Computed values

With WC, we obtain for Sc₄Ti₄Si₃Ge (#107) (remark: doubtful: it includes the strain energy of another functional's geometry) an energy of mixing from ScTiSi and ScTiGe in the P4/nmm structure of -0.231 meV/atom.